First-principles data

With r2SCAN on HSE06 geometries, we obtain for Si-site Fe (Fe_Si) in alpha-quartz silica in No. 154 (charge -2, spin 2, about C2 symmetry, nucleus: O with 1 Si at 1.56 Å and 1 Fe at 1.95 Å, 1.95 Å from the atom with the most spin, mean of 2 alike) (remark: in a test radical the isotropic part was over 25% off the all-electron value) a ¹⁷O Fermi contact term of -11.2 MHz and a uniaxial hyperfine constant b of the oxygen-17 nucleus (A∥ = a + 2b) of -1.41 MHz.

Calculations on a Sn–vacancy defect pair (Sn_Hf–Vac_O) in monoclinic hafnium oxide (charge +1, spin 1/2, on the O site with 3 Hf at a mean 2.08 Å, about C1 symmetry, nucleus: O with 3 Hf at 2.12 to 2.23 Å and 1 Sn at 2.27 Å, 2.27 Å from the atom with the most spin) with DD-PBE0 on HSE06 geometries (remark: this charge is never the stable one) yield a ¹⁷O Fermi contact term of -37.9 MHz, a uniaxial hyperfine constant b of the oxygen-17 nucleus (A∥ = a + 2b) of -6.97 MHz, an e²qQ/h for ¹⁷O of -1.96 MHz and a spin density integrated over the atom's Voronoi cell of 0.053 electrons.

With HSE06, we obtain for an oxygen divacancy (Vac_O–Vac_O) in alpha-alumina (charge +1, spin 1/2, about Ci symmetry, nucleus: O with 4 Al at 1.86 to 1.99 Å, 1.94 Å from the atom with the most spin, mean of 2 alike) a ¹⁷O Fermi contact term of -12.2 MHz, a uniaxial hyperfine constant b of the oxygen-17 nucleus (A∥ = a + 2b) of -3.17 MHz, an e²qQ/h for ¹⁷O of 1.91 MHz, a quadrupolar asymmetry parameter η_Q of 0.59, a spin density integrated over the atom's Voronoi cell of 0.025 electrons and a l = 0 projected spin population in the atom's PAW sphere of 0.001 electrons.